| compound | case | functional | remark | result |
|---|---|---|---|---|
| amorphous In-Zn-O with In:Zn = 1:5 | O atom (bonded to 4 Zn at 1.89 to 2.05 Å), no defects, quench #5 | HSE06 on r²SCAN geometries | such values missed their lab check; a learned potential made the glass | ¹⁷O quadrupolar coupling constant C_Q -1.93 MHz |
| amorphous In-Ga oxide (In:Ga = 1:2) | O atom (bonded to 2 Ga; 3.90 Å from the defect) at an O vacancy (charge +2; the missing O was bonded to 1 In and 2 Ga; nearest metals Ga at 2.0 Å, Ga at 2.1 Å, In at 2.2 Å, Ga at 3.3 Å and Ga at 3.5 Å) | LAK on r²SCAN geometries | such values missed their lab check; a learned potential made the glass | ¹⁷O quadrupolar coupling constant C_Q 4.26 MHz |
| amorphous Ga-Zn-O with Ga:Zn = 2:1 | O atom (bonded to 2 Ga and 2 Zn at 1.83 to 2.25 Å), no defects, quench #7 | HSE06 on r²SCAN geometries | such values missed their lab check; a learned potential made the glass | ¹⁷O quadrupolar coupling constant C_Q 3.69 MHz |
| amorphous form of In2O3 | O atom (bonded to 4 In; 3.85 Å from the defect) at an O vacancy (charge +2; the missing O was bonded to 3 In; nearest metals In at 2.2 Å, In at 2.4 Å, In at 2.6 Å, In at 3.0 Å and In at 3.4 Å) | HSE06 on r²SCAN geometries | such values missed their lab check; a learned potential made the glass | ¹⁷O quadrupolar coupling constant C_Q -3.70 MHz |
| amorphous In-Zn oxide (In:Zn = 5:1) | O atom (bonded to 4 In at 2.17 to 2.23 Å), defect-free, quenched sample 3 | r2SCAN | such values missed their lab check; a learned potential made the glass | ¹⁷O quadrupolar coupling constant C_Q 1.47 MHz; electric field gradient asymmetry parameter 0.72 |
| amorphous Ga-Zn-O with Ga:Zn = 5:1 | O atom (bonded to 3 Ga at 1.83 to 2.06 Å), no defects, quench #7 | r2SCAN | such values missed their lab check; a learned potential made the glass | ¹⁷O quadrupolar coupling constant C_Q 4.91 MHz; electric field gradient asymmetry parameter 0.64 |
| amorphous In-Zn-O with In:Zn = 1:2 | O atom (bonded to 2 In and 2 Zn; 2.95 Å from the defect) at interstitial H (charge -1; as H on metal; nearest metals Zn at 1.6 Å, In at 2.2 Å, Zn at 2.4 Å, Zn at 3.1 Å and In at 3.3 Å) | r2SCAN | such values missed their lab check; a learned potential made the glass; usually not the lowest form at this charge | ¹⁷O quadrupolar coupling constant C_Q -2.60 MHz; electric field gradient asymmetry parameter 0.57 |
| a-InGaZnO (In:Ga:Zn = 2:1:3) | O atom (bonded to 2 In and 2 Zn at 1.94 to 2.59 Å), no defects, quench #5 | r2SCAN | such values missed their lab check; a learned potential made the glass | ¹⁷O quadrupolar coupling constant C_Q -1.80 MHz; electric field gradient asymmetry parameter 0.69 |
| amorphous In-Zn-O with In:Zn = 1:1 | O atom (bonded to 3 In and 1 Zn; 3.12 Å from the defect) at an O vacancy (charge 0; the missing O was bonded to 2 In and 2 Zn; nearest metals In at 1.7 Å, In at 2.0 Å, Zn at 2.1 Å, Zn at 2.5 Å and In at 3.6 Å) | HSE06 on r²SCAN geometries | such values missed their lab check; a learned potential made the glass; the sign means little, as η is near 1 | ¹⁷O quadrupolar coupling constant C_Q -1.63 MHz |
| amorphous Ga-Zn oxide (Ga:Zn = 1:2) | O atom (bonded to 1 Ga and 3 Zn; 2.89 Å from the defect) at an O vacancy holding two H (charge +2; as one H on metal and a hydroxyl; the missing O was bonded to 4 Zn; nearest metals Zn at 1.8 Å, Zn at 1.9 Å, Zn at 2.1 Å, Zn at 2.4 Å and Zn at 3.4 Å) | LAK on r²SCAN geometries | such values missed their lab check; a learned potential made the glass | ¹⁷O quadrupolar coupling constant C_Q 3.48 MHz |
| amorphous In-Ga-O with In:Ga = 2:1 | O atom (bonded to 3 In; 3.65 Å from the defect) at an O vacancy (charge 0; the missing O was bonded to 2 In and 1 Ga; nearest metals In at 1.7 Å, Ga at 1.9 Å, In at 2.4 Å, In at 3.4 Å and In at 3.4 Å) | LAK on r²SCAN geometries | such values missed their lab check; a learned potential made the glass; it may ionize in a larger cell | ¹⁷O quadrupolar coupling constant C_Q 4.94 MHz |
| amorphous In-Zn-O with In:Zn = 1:3 | O atom (bonded to 1 In and 2 Zn; 2.97 Å from the defect) at interstitial H (charge -1; as H on metal; nearest metals Zn at 1.6 Å, Zn at 1.7 Å, Zn at 2.8 Å, Zn at 3.1 Å and Zn at 3.2 Å) | r2SCAN | such values missed their lab check; a learned potential made the glass; usually not the lowest form at this charge; includes a lasting rearrangement of the glass | ¹⁷O quadrupolar coupling constant C_Q 4.06 MHz; electric field gradient asymmetry parameter 0.77 |